First-principles data

With HSE06 ΔSCF on r2SCAN+rVV10 geometries, we obtain for a C atom (in C8H19MoN2O; bonded to N and 3 C; one of 2 alike) of the adsorbed product of the step O-Mo(NtBu)2(NMe2)* + H2O → O-Mo(NtBu)2(OH)* + HNMe2 (earlier: Mo(NtBu)2(NMe2)2 binds at O-H and loses NMe2 as HNMe2) on α-cristobalite SiO2(101) with 4.9 single silanols per nm² (coverage 0.61 per nm²) (remark: not checked against measurements; the product may have lower forms) a core-level C 1s binding-energy shift (relative to C bonded to N and 3 C in gaseous Mo(NtBu)2(NMe2)2) of 0.43 eV.
Calculations on a C atom (bonded to H, 2 C and N; one of 2 alike) of intact adsorbed SiH3(NiPr2) on clean (0001)-oriented α-Al2O3 surface (coverage 0.73 × 10¹⁴ cm⁻²) with HSE06 ΔSCF on r2SCAN+rVV10 geometries (remark: not checked against measurements; at best metastable, as a reacted form is lower) yield a core-level C 1s binding-energy shift (relative to C bonded to H, N and 2 C in gaseous SiH3(NiPr2)) of -0.18 eV.
With r2SCAN ΔSCF on r2SCAN+rVV10 geometries, we obtain for a C atom (in C9H21O3Ti; bonded to 3 H and C; one of 6 alike) of the adsorbed product of the step O-H* + Ti(OiPr)4 → O-Ti(OiPr)3* + iPrOH on hydroxylated monoclinic HfO2(-111) surface (2.3 terminal OH/nm², 2.3 bridging OH/nm²) (coverage 0.76 × 10¹⁴ cm⁻²) (remark: not checked against measurements; the product may have lower forms) a core-level C 1s binding-energy shift (relative to C bonded to 3 H and C in gaseous Ti(OiPr)4) of -0.42 eV, an initial-state part of the C 1s shift (relative to C bonded to 3 H and C in gaseous Ti(OiPr)4) of 0.49 eV and a final-state (screening) part of the C 1s shift (relative to C bonded to 3 H and C in gaseous Ti(OiPr)4) of -0.91 eV.
Calculations on a C atom (bonded to H and 2 C, and to Ru of the surface) of intact adsorbed hexafluoroacetylacetone (enol) on clean Ru(0001) (coverage 0.99 × 10¹⁴ cm⁻²) with RPBE ΔSCF on r2SCAN+rVV10 geometries (remark: not checked against measurements) yield a core-level C 1s binding-energy shift (relative to C bonded to H and 2 C in gaseous Hhfac, after adding the adsorbate-free surface's work function) of -2.35 eV.
With r2SCAN ΔSCF on r2SCAN+rVV10 geometries, we obtain for a C atom (bonded to 3 H and C; C-C 1.51 Å) of intact adsorbed AlEt3 on pristine p(2×2)-reconstructed Si(100) with buckled dimers (coverage 0.85 × 10¹⁴ cm⁻²) (remark: not checked against measurements; at best metastable, as a reacted form is lower) a core-level C 1s binding-energy shift (relative to C bonded to 3 H and C in gaseous AlEt3) of -1.06 eV, an initial-state part of the C 1s shift (relative to C bonded to 3 H and C in gaseous AlEt3) of 1.30 eV and a final-state (screening) part of the C 1s shift (relative to C bonded to 3 H and C in gaseous AlEt3) of -2.36 eV.